- Y6Tl2SiC (No. 225): PBEsol (remark: doubtful: the cell and its end members may not have kept one structure) mixing energy relative to Y3TlC and Y3TlSi in the Pm-3m structure 2.699 meV per atom